Simulation summary

We ran HSE06 on a 2D sheet of BiSb3Se2Te4 in Cm, no. 8 (2L) (remark: doubtful) and found that its electron affinity is 4.3 eV.

When Ta2O5 (phase not stated) is measured, the electron affinity is 3.3 eV. We ran PBEsol on the Ta2O5(010) surface in Pmmn, no. 59 (t_film = 6.5 Å) and found that its electron affinity is 3.8 eV.

We ran r²SCAN on In4Ga3BAl2Sb10 in C2, no. 5 and found that its formation energy is -0.1 eV atom⁻¹.

When the Pt2Mo-type Ni2V(110) surface in Immm, no. 71 (t_film = 10.2 Å) is calculated with PBEsol, the average nearest-neighbor distance is 2.428 Å, the film thickness measured between the outermost atomic centers is 8.081 Å and the closest atom–atom distance is 2.410 Å.

We ran r²SCAN on the Si2CGe(11-20) surface in R3m, no. 160 (t_film = 6.9 Å) (remark: doubtful: it includes the strain energy of another functional's geometry) and found that its surface energy is 0.7 J/m^2.

When the I_S defect in antifluorite Rb2S (I doping level: 6.25%) is calculated with PBEsol, the lattice parameter a is 7.741 Å, the average distance from the dopant site to its 8 nearest neighbors is 3.646 Å and the lattice volume change on a per-atom basis is 2.989 %.

We ran PBEsol on the Vac_Ni⁰ defect (next to 3 Ni and 3 Se) in NiCuSe2 in P3m1, no. 156 (36-atom cell, chemical potentials of the pure elements) and found that its formation energy is 0.6 eV.

We ran PBE on the C14 VBe2(10-10) surface in P6_3/mmc, no. 194 (t_film = 11.3 Å) (remark: doubtful: it includes the strain energy of another functional's geometry) and found that its surface energy is 3.2 J/m^2.

When the β-Ge3N4(0001) surface (t_film = 4.6 Å) is calculated with revPBE+D3(BJ), the E_vac − E_VBM is 5.9 eV.

We ran PBE on the NiLaBN(100) surface in P4/nmm, no. 129 (t_film = 5.6 Å) and found that its work function Φ is 2.9 eV.

We ran LDA on a 2D sheet of InBi2SbS2Te4 in Pm, no. 6 (3L) (remark: doubtful: the gap is so narrow that the bands may be inverted) and found that its effective mass of electrons is 0.13 m_e.

We ran r2SCAN+SOC on Al4ZnNi in I422, no. 97 and found that its average DOS within approximately ±0.4 eV of the Fermi level is 0.353 states/eV per atom.

When HgSbTe2 in P-6m2, no. 187 is calculated with MACE-MPA-0 (machine-learned potential), the mean atomic volume is 38 Å³ per atom.

Measurements on MoN (phase not stated) find a work function of 5.33 eV (capacitor top electrode material). We ran PBE on the MoN(11-20) surface in P6_3/mmc, no. 194 (t_film = 5.7 Å) and found that its work function Φ is 4.2 eV.

We ran r²SCAN on the NbTiO4(010) surface in Cmmm, no. 65 (t_film = 13.4 Å) and found that its computed energy gap is 0.0 eV.

We ran PBEsol on Zn6SSe5 in P3m1 and found that its lattice parameter a is 3.943 Å and its cell length c is 19.45 Å.

We ran PBEsol on the ZnBaAsF(100) surface in P4/nmm, no. 129 (t_film = 8.4 Å) and found that its E_vac − E_VBM is 3.6 eV.

When O substituting for C in TaMoC2 in P-6m2 (1 in 24) is calculated with r²SCAN, the average DOS within approximately ±0.4 eV of the Fermi level is 0.435 states/eV per atom.

When the CrB-type CaSi(100) surface in Cmcm, no. 63 (t_film = 6.7 Å) is calculated with LDA (remark: doubtful: it includes the strain energy of another functional's geometry), the surface energy is 1.2 J/m^2.

We ran CHGNet 0.3.0 (machine-learned potential) on the Co3Ir2(001) surface in Immm, no. 71 (t_film = 6.5 Å) and found that its surface energy is 2.2 J/m^2.

We ran vdW-DF on the Sn2SSe(100) surface in Pmn2_1, no. 31 (t_film = 8.2 Å) (remark: doubtful: it includes the strain energy of another functional's geometry) and found that its surface energy is 0.4 J/m^2.

We ran r²SCAN on the Se_Te⁰ defect in Cd3SeTe2 in C2, no. 5 (24-atom cell, chemical potentials of the pure elements) (remark: doubtful: it includes the strain energy of another functional's geometry) and found that its formation energy is -0.5 eV.

When the Sb_S defect (site 2 of 2) in MoSeS in P-3m1, no. 164 (on 1 of 12 sublattice sites) is calculated with r2SCAN+D3(BJ) (remark: doubtful: two programs disagree under rev-vdW-DF2), the cell length c is 25.43 Å.

When the Vac_O⁰ defect (site 2 of 3) in Ti2SrBaO6 in Imm2, no. 44 (simulation box of 30 atoms) is calculated with PBE, the mean radial displacement of the defect's first coordination shell (positive outward) is 0.079 Å and the largest atomic shift in the host crystal is 0.121 Å.

We ran r²SCAN on the Ba2PCl(11-20) surface in R-3m, no. 166 (t_film = 4.6 Å) and found that its average nearest-neighbor distance is 2.982 Å, its film thickness measured between the outermost atomic centers is 1.992 Å and its closest atom–atom distance is 2.957 Å.

We ran LDA on a 2D sheet of Al2SeS in P6_3mc, no. 186 (3L) (remark: doubtful) and found that its electron affinity is 4.2 eV.

We ran MACE-MPA-0 (machine-learned potential) on Fe3Co2Pd in Cmmm (remark: doubtful: it relaxed to a cell whose proportions differ from the given one's by over 8%) and found that its min. optical phonon freq. at Γ (imag. as negative) is 78.20 cm-1.

When the MoWN2(100) surface in Imm2, no. 44 (t_film = 8.6 Å) is calculated with PBE, the average nearest-neighbor distance is 2.123 Å, the film thickness measured between the outermost atomic centers is 7.051 Å and the closest atom–atom distance is 2.079 Å.

We ran PET-OMat-S+D3(BJ) (machine-learned potential) on GeSSe in P3m1, no. 156 and found that its mean atomic volume is 21 Å³ per atom.

Measurements on AlAs (F-43m) find an ionisation energy of 6 eV. When the wurtzite AlAs(10-10) surface (t_film = 13.9 Å) is calculated with HSE06, the E_vac − E_VBM is 5.8 eV.

When the PtTiSiGe(100) surface in Pmn2_1, no. 31 (t_film = 3.6 Å) is calculated with PBE, the electron affinity is 4.0 eV.

We ran PBEsol on CdPb3Te4 in C2/m, no. 12 and found that its mean atomic volume is 32 Å³ per atom.